DFT results

Q: What does DFT (r2SCAN) give for Ba2RhNbO6 (space group Fm-3m)?
A: The computed bandgap energy is 1.37 eV.

Task: estimate the DFT (r2SCAN) result for Gd7O12 (space group R-3).
Answer: root-mean-square displacement of gadolinium along the c axis at 298 K 0.081 Å, rms thermal displacement of Gd atoms normal to the c axis at 298 K 0.089 Å, root-mean-square displacement of oxygen along the c axis at 298 K 0.091 Å and rms thermal displacement of O atoms normal to the c axis at 298 K 0.105 Å

Task: estimate the r2SCAN+rVV10 result for AgIn4AlTe8 (space group P-42m).
Answer: NN Al–Te separation 2.65 Å, NN In–Te separation 2.77 Å and NN Ag–Te separation 2.78 Å

Task: estimate the DFT (r2SCAN) result for AgMnCr4S8 (space group F-43m) (at a temperature of 300 K) (remark: metallic, and in good metals electrons carry most of the heat; the lattice part leaves out scattering by electrons, so may be too high).
Answer: lattice heat conductivity 8.2 W m-1 K-1, isotopically pure lattice thermal conductivity 8.3 W m-1 K-1, κ_lat (grain size 100 nm) 3.8 W m-1 K-1, thermal diffusivity due to phonons 4.1 mm²/s, volumetric specific heat at constant volume 1.99 MJ/(m³ K) and anharmonic phonon line width in % of frequency (heat-capacity-weighted average) 0.77

Q: What does DFT (r2SCAN) give for La2O2Se (space group P-3m1) (at a temperature of 600 K)?
A: The median mean free path (MFP) of heat-conducting phonons is 19 nm, the thermal-conductivity-weighted median phonon group velocity is 2.5 km s⁻¹ and the τ_median of heat-conducting phonons is 7.8 ps.

Q: What does DFT (r2SCAN) give for SrPdTeO6 (space group P312) (at a temperature of 300 K)?
A: The frequency ω at which the normalized cumulative κL of 100 nm grains reaches 50% is 88 1/cm and the frequency ω at which the normalized cumulative κL of 100 nm grains reaches 90% is 275 1/cm.

Q: What does DFT (r2SCAN) give for SrCuScS3 (space group Cmcm)?
A: The formation energy is -1.86 eV/atom.

Task: estimate the DFT (r2SCAN) result for Lu3CuO6 (space group P-1).
Answer: phonon cutoff frequency 674 1/cm, zone-center wavenumber νLO of the highest longitudinal mode 663 1/cm, average phonon frequency ⟨ω⟩ 330 1/cm, Debye temperature θD from the average phonon frequency 633 K, largest frequency gap in the phonon band structure 0 1/cm and zero-point energy 61.3 meV per atom

Q: What does DFT (r2SCAN) give for AgMg2GaS4 (space group I-42m) (at 600 K)?
A: The lattice heat conductivity is 1.6 W m-1 K-1, the isotopically pure lattice thermal conductivity is 1.6 W m-1 K-1, the κ_lat (grain size 100 nm) is 1.2 W m-1 K-1, the thermal diffusivity due to phonons is 0.87 mm²/s, the volumetric specific heat at constant volume is 1.82 MJ/(m³ K) and the anharmonic phonon line width in % of frequency (heat-capacity-weighted average) is 4.8.

Q: What does DFT (r2SCAN) give for YZnSbO (space group P4/nmm)?
A: The highest polar LO phonon frequency is 521 1/cm.

Task: estimate the DFT (r2SCAN) result for Ruddlesden-Popper Ba2ZrO4.
Answer: ion-clamped dielectric constant 4.15, lattice contribution to the static dielectric constant 31.4, refraction index 2.04, optical birefringence 0.032, electronic zero-frequency reflectivity R(0) 0.117 and αel 14.5 Å³ per formula unit

Q: What does DFT (r2SCAN) give for β-GaO(OH)?
A: The elastic tensor component C11 is 362 GPa, the elastic tensor component C12 is 85.3 GPa, the elastic tensor component C13 is 116 GPa, the elastic tensor component C22 is 263 GPa, the elastic tensor component C23 is 56.6 GPa and the elastic tensor component C33 is 272 GPa.